Computed values

| Crystal | System | Functional | Remark | log₁₀ of the reaction probability per gas-surface collision at 300 °C, without blocking by the layer |
|---|---|---|---|---|
| CH₃OH* → CH₂OH* + H* on Ru(0001) precovered with 1.3 dmbd nm⁻² | 1.59 nm² cell, dmbd: 2,3-dimethylbutadiene | harmonic transition-state theory on r²SCAN+rVV10//rev-vdW-DF2 | the same calculation in rev-vdW-DF2 missed its lab check on clean surfaces' barriers; any barrier to entering the layer is left out | -2.4 |